We ran LDA on the Ir electrode separated from the Si(110) substrate by 3 AlP planes and found that its electron barrier is 0.940 eV, its log10 of the density of mid-gap states is 13.12 per eV and cm² and its work of separation is 2.44 J/m².

When Ir/P/GaP(110) is calculated with PBE, the electron barrier is 1.01 eV, the log10 of the density of mid-gap states is 13.91 per eV and cm² and the work of separation is 1.21 J/m².

We ran LDA on Ag on 2-plane AlP on Si(110) and found that its electron barrier is 0.950 eV, its work of separation is 2.12 J/m² and its pinning slope S is 0.064.

When Y3Si5/Si (doping 3 × 10²⁰ cm⁻³) is calculated with PBE, the electron barrier is 0.0499 eV, the work of separation is 2.64 J/m², the Fermi level's depth in the slab's own bands is 0.00 eV and the log10 of the n-type contact resistivity is -9.36 Ω cm².

When Ca on 3-plane MgS on GaAs(110) is calculated with PBE, the electron barrier is 0.780 eV, the log10 of the density of mid-gap states is 12.62 per eV and cm² and the work of separation is 1.24 J/m².

When La on H on 2-plane AlP on GaP(110) is calculated with LDA, the electron barrier is 1.28 eV, the log10 of the density of mid-gap states is 13.58 per eV and cm² and the work of separation is 2.27 J/m².

We ran LDA on platinum on the (110) surface of silicon and found that its electron barrier is 0.733 eV, its work of separation is 6.75 J/m² and its pinning slope S is 0.097. In experiments on Pt on Si, the Schottky barrier for electrons is 0.9 eV (298 K, n-type, before silicide formation).

When Ti on 2-plane AlP on GaP(110) is calculated with PBE, the electron barrier is 1.74 eV, the log10 of the density of mid-gap states is 13.48 per eV and cm², the work of separation is 2.15 J/m² and the pinning slope S is 0.11.